## a-SiC:H with 42 at.% H (modeled as Si₄₀C₄₄H₆₀), reaction Si-C + HCl → Si-Cl + H-C of one molecule with one Si-C bond, mean over 3 typical bonds
r²SCAN on r²SCAN+rVV10 geometries results
remark: the same calculation in r2SCAN+rVV10 missed its lab check on reaction energies; the glass is a bond-switching model; many such bonds gave no path
ΔE_rxn (vs. free molecule + empty glass, negative = favourable): 1.13 eV